{"compound": "Ca3 N3 Ta1 (001) surface", "space_group": "Cmcm, no. 63", "system": "10.2 Å film", "method": "BLYP", "E_vac − E_CBM [eV]": 1.4}
{"compound": "thulium orthovanadate (TmVO4)", "space_group": "I41/amd, no. 141", "system": "(110) slab, 7.5 Å film", "method": "r2SCAN meta-GGA", "remark": "doubtful: the cell isn't fully relaxed", "surface energy [J/m2]": 1.0}